Computed values

## Ba$_{2}$GeP$_{2}$ in No. 14
HSE results
calculated smallest direct gap: 1.19 eV

## SiSe in No. 53
HSE results
calculated smallest direct gap: 1.10 eV
calculated electronic band gap E$_{g}$ with SOC included: 1.09 eV